DFT results

Zr4RuRh [No. 123] was studied in GGA-PBEsol, where its electronic DOS in a window of about ±0.2 eV centered on the Fermi energy equals 0.790 states/eV per atom, its Voigt–Reuss–Hill shear modulus equals 64.45 GPa, its E_VRH equals 168.9 GPa, its elastic tensor component C11 equals 256.6 GPa, its elastic tensor component C12 equals 106.9 GPa and its elastic tensor component C13 equals 103.5 GPa.
TiVS2Te2 [P-6m2] (on the lattice of TiMoS2Te2) was studied in r2SCAN+rVV10, where its electronic DOS in a window of about ±0.2 eV centered on the Fermi energy equals 0.558 states/eV per atom, its DOS spin polarization near E_F equals 12.43 % and its maximum site-projected spin moment equals 1.291 μ_B.
Within HSE06, LuCu2In [No. 225] (on the lattice of LuAu2In) is found to have an electronic DOS in a window of about ±0.2 eV centered on the Fermi energy of 0.302 states/eV per atom and a Fermi velocity averaged over the Fermi surface of 8.596 10⁵ m/s.
Ni4CdSb [C2/m] was studied in r2SCAN+rVV10, where its electronic DOS in a window of about ±0.2 eV centered on the Fermi energy equals 0.692 states/eV per atom.
Within LDA, AlPt [No. 221] (on the lattice of ScPt) is found to have an electronic DOS in a window of about ±0.2 eV centered on the Fermi energy of 0.377 states/eV per atom.
Y2ZnIn [No. 225] (+1.5% biaxial strain in the (110) plane) was studied in LDA, where its electronic DOS in a window of about ±0.2 eV centered on the Fermi energy equals 0.780 states/eV per atom, its Fermi velocity averaged over the Fermi surface equals 3.081 10⁵ m/s, its strain energy equals 4.652 meV/atom and its avg. in-plane stress (+ = tension) equals 2.076 GPa.
Within HSEsol, ScZr4In [No. 65] is found to have an electronic DOS in a window of about ±0.2 eV centered on the Fermi energy of 0.619 states/eV per atom.
HfSnS2Te2 [No. 164] was studied in LDA, where its electronic DOS in a window of about ±0.2 eV centered on the Fermi energy equals 0.217 states/eV per atom, its Voigt–Reuss–Hill shear modulus equals 25.56 GPa, its E_VRH equals 64.35 GPa, its elastic tensor component C11 equals 102.8 GPa, its elastic tensor component C12 equals 29.74 GPa and its elastic tensor component C13 equals 26.11 GPa.
Within GGA-PBEsol, ScTiW4 [F-43m] (on the lattice of ScTiFe4) is found to have an electronic DOS in a window of about ±0.2 eV centered on the Fermi energy of 0.459 states/eV per atom.
LaCuAl3 [I4mm] was studied in LDA, where its electronic DOS in a window of about ±0.2 eV centered on the Fermi energy equals 0.271 states/eV per atom.
Within WC, MgSc2Zr [No. 123] is found to have an electronic DOS in a window of about ±0.2 eV centered on the Fermi energy of 1.147 states/eV per atom and a Fermi velocity averaged over the Fermi surface of 2.223 10⁵ m/s.
SrPtAs [No. 194] was studied in OFR2, where its electronic DOS in a window of about ±0.2 eV centered on the Fermi energy equals 0.634 states/eV per atom.
Zr2S2SeTe [No. 156] was studied in rev-vdW-DF2, where its electronic DOS in a window of about ±0.2 eV centered on the Fermi energy equals 0.226 states/eV per atom.
Within r²SCAN, Nb3VGa2C2 [No. 156] is found to have an electronic DOS in a window of about ±0.2 eV centered on the Fermi energy of 0.467 states/eV per atom.
Within HSE06, fcc Pt (+3% uniaxial strain along [001], other dimensions held) is found to have an electronic DOS in a window of about ±0.2 eV centered on the Fermi energy of 1.441 states/eV per atom, a Fermi velocity averaged over the Fermi surface of 4.884 10⁵ m/s, a strain energy of 12.04 meV/atom and a uniaxial stress (tension positive) of 8.373 GPa.
Within r²SCAN, Mg4LaY [No. 216] (-1.5% biaxial strain in the (110) plane) is found to have an electronic DOS in a window of about ±0.2 eV centered on the Fermi energy of 0.904 states/eV per atom, a strain energy of 3.152 meV/atom and an avg. in-plane stress (+ = tension) of -1.282 GPa.
Hf2MoAl3 [No. 166] was studied in HSEsol+SOC, where its electronic DOS in a window of about ±0.2 eV centered on the Fermi energy equals 0.478 states/eV per atom.
AgInSn [No. 131] was studied in GGA-PBEsol, where its electronic DOS in a window of about ±0.2 eV centered on the Fermi energy equals 0.372 states/eV per atom, its intraband plasma frequency ω_p (isotropic average) equals 7.376 eV, its bare in-plane plasma frequency ω_p,ab equals 7.502 eV, its intraband plasma frequency ω_p (E ∥ c) equals 7.116 eV, its ⟨ρλ⟩ (orientational average) equals 10.71 10⁻¹⁶ Ω m² and its in-plane ρ_0 × λ (⊥ c) equals 10.40 10⁻¹⁶ Ω m².
Within LAK, Ti3W2 [R-3m] is found to have an electronic DOS in a window of about ±0.2 eV centered on the Fermi energy of 0.898 states/eV per atom.
Within LDA, TiVCr4 [No. 216] (on the lattice of TiTaCr4) is found to have an electronic DOS in a window of about ±0.2 eV centered on the Fermi energy of 0.770 states/eV per atom.
W3NbC2Si2 [No. 156] was studied in GGA-PBEsol, where its electronic DOS in a window of about ±0.2 eV centered on the Fermi energy equals 0.477 states/eV per atom, its Voigt–Reuss–Hill shear modulus equals 107.4 GPa, its E_VRH equals 282.8 GPa, its elastic tensor component C11 equals 351.7 GPa, its elastic tensor component C12 equals 172.1 GPa and its elastic tensor component C13 equals 231.1 GPa.
Within GGA-PBEsol, LuTiAl6 [No. 123] is found to have an electronic DOS in a window of about ±0.2 eV centered on the Fermi energy of 0.356 states/eV per atom, a Voigt–Reuss–Hill shear modulus of 72.46 GPa, an E_VRH of 174.3 GPa, an elastic tensor component C11 of 189.0 GPa, an elastic tensor component C12 of 50.58 GPa and an elastic tensor component C13 of 53.50 GPa.
Within GGA-PBEsol, TaW2MoCo2 [No. 42] (on the lattice of TaNb2MoCo2) is found to have an electronic DOS in a window of about ±0.2 eV centered on the Fermi energy of 0.975 states/eV per atom, an intraband plasma frequency ω_p (isotropic average) of 3.060 eV and a ⟨ρλ⟩ (orientational average) of 13.59 10⁻¹⁶ Ω m².
Hf3MoCN3 [No. 38] was studied in LDA, where its electronic DOS in a window of about ±0.2 eV centered on the Fermi energy equals 0.329 states/eV per atom.
NbIr3 [No. 221] was studied in AM05, where its electronic DOS in a window of about ±0.2 eV centered on the Fermi energy equals 0.406 states/eV per atom and its Fermi velocity averaged over the Fermi surface equals 5.938 10⁵ m/s.
WNi [No. 123] was studied in OFR2, where its electronic DOS in a window of about ±0.2 eV centered on the Fermi energy equals 0.873 states/eV per atom and its Fermi velocity averaged over the Fermi surface equals 4.113 10⁵ m/s.
LaNi2Si [R-3m] was studied in r²SCAN (remark: doubtful: the average over energy may be far from the value at the Fermi level itself, and can even change the other way), where its electronic DOS in a window of about ±0.2 eV centered on the Fermi energy equals 0.608 states/eV per atom.
Within r²SCAN, HfMnAu4 [No. 123] is found to have an electronic DOS in a window of about ±0.2 eV centered on the Fermi energy of 0.344 states/eV per atom, a DOS spin polarization near E_F of 15.30 % and a maximum site-projected spin moment of 4.325 μ_B.
Y2CuGa [No. 225] was studied in HSE06, where its electronic DOS in a window of about ±0.2 eV centered on the Fermi energy equals 0.489 states/eV per atom and its Fermi velocity averaged over the Fermi surface equals 3.944 10⁵ m/s.
Within HSE06, InGa3AsSb3 [No. 160] (-4.5% biaxial strain in the (0001) plane) is found to have an electronic DOS in a window of about ±0.2 eV centered on the Fermi energy of 0.032 states/eV per atom, a strain energy of 46.89 meV/atom and an avg. in-plane stress (+ = tension) of -6.185 GPa.
Within r²SCAN, Pt2Si [No. 71] is found to have an electronic DOS in a window of about ±0.2 eV centered on the Fermi energy of 0.330 states/eV per atom, a Fermi velocity averaged over the Fermi surface of 8.144 10⁵ m/s, an intraband plasma frequency ω_p (isotropic average) of 7.084 eV and a ⟨ρλ⟩ (orientational average) of 9.717 10⁻¹⁶ Ω m².
LaScSi [No. 129] was studied in GGA-PBEsol, where its electronic DOS in a window of about ±0.2 eV centered on the Fermi energy equals 1.451 states/eV per atom, its intraband plasma frequency ω_p (isotropic average) equals 2.948 eV, its bare in-plane plasma frequency ω_p,ab equals 2.544 eV, its intraband plasma frequency ω_p (E ∥ c) equals 3.623 eV, its ⟨ρλ⟩ (orientational average) equals 13.76 10⁻¹⁶ Ω m² and its in-plane ρ_0 × λ (⊥ c) equals 15.88 10⁻¹⁶ Ω m².